We ran LDA on r2SCAN+rVV10 geometries on a free-standing ZrO2 slab (parent phase: tetragonal P42/nmc, orientation: (001), cation layers: 6) (indexed on a 3.6 × 3.6 × 5.2 Å cell, with 3 H2O taken up on each face per 26 Å² cell) (remark: the same calculation in r2SCAN+rVV10 missed its lab check; the film left that phase as it relaxed, and what it became depends on the search) and found that its ΔE per adsorbed H2O with respect to the clean film (negative when adsorption is favored) is -1.447 eV.

We ran r2SCAN+rVV10 on a free-standing (111) film of 5 cation layers cut from polar orthorhombic (Pca21) Hf0.5Zr0.5O2 (polar axis c, Hf and Zr in alternate planes, with 3 H2O taken up on each face per 45 Å² cell) (remark: this method missed its lab check; includes the effect of the field from its faces' net charge) and found that its ΔE per adsorbed H2O with respect to the clean film (negative when adsorption is favored) is -1.437 eV.

When a free-standing (100) film of 8 cation layers cut from tetragonal (P42/nmc) HfO2 (indexed on a 3.6 × 3.6 × 5.2 Å cell, with 1 × (O added as a peroxide) on each face per 37 Å² cell) is calculated with LDA on r2SCAN+rVV10 geometries (remark: not checked against measurements; it may have no barrier to the lower form; rough, as the bare film leaves this phase; only metastable), the oxygen adsorption energy E_ads per adatom in the peroxo configuration, with respect to the clean film and O2 (exothermic if negative) is 0.357 eV.